Calculated properties

LaRh<sub>2</sub>Ge<sub>2</sub> in I4/mmm by r2SCAN -> volume per atom 19 A^3/atom